With BLYP, we obtain for TiRhCu (C2/c) an E_f of -0.5 eV/atom.
Calculations on AgSnSeF (P4/nmm) with MS2 (remark: doubtful: it includes the strain energy of another functional's geometry) yield an E_f of -0.8 eV/atom.
Calculations on Cd3Pb2STe4 (R3m) with PET-OMAD-S (machine-learned potential) yield an E_f of -0.3 eV/atom.
With PBEsol, we obtain for BaAg3Ga (I4mm) an E_f of -0.2 eV/atom.
Calculations on Sn3Ge4 (R-3m) with r2SCAN yield an E_f of 0.0 eV/atom.
Calculations on ZrPdNiSi2 (I-4m2) with WC (remark: doubtful: it includes the strain energy of another functional's geometry) yield an E_f of -0.8 eV/atom.
With PBEsol, we obtain for KHSe (R3m) an E_f of -0.7 eV/atom. In the lab, KHSe (R-3m) shows a formation enthalpy of -150 kJ/mol.
With HSE06, we obtain for ordered YNi2SiAs0.5P0.5 (Amm2) an E_f of -1.0 eV/atom.
Calculations on LaIrGe3 (I4mm) with HSE06 yield an E_f of -0.8 eV/atom.
Calculations on AgBiO2 (C2/m) with mBEEF yield an E_f of -0.9 eV/atom.
With HSE06, we obtain for Cs2NaAsBrCl5 (I4mm) an E_f of -1.5 eV/atom.
With RPA@PBEsol, we obtain for inverse Heusler Fe2CoGa (remark: doubtful: it includes the strain energy of another functional's geometry) an E_f of -0.2 eV/atom.
Calculations on ordered BeGeP1.5Sb0.5 (C2) with PBEsol+SOC yield an E_f of -0.2 eV/atom.
Calculations on YSc2In2N5 (Imm2) with PET-OMat-S (machine-learned potential) yield an E_f of -1.0 eV/atom.
With SCAN, we obtain for Li2TiF6 (Fm-3m) an E_f of -3.2 eV/atom.
With PET-OMAD-S (machine-learned potential), we obtain for ordered CdS0.2Se0.6Te0.2 (I4mm) an E_f of -0.4 eV/atom.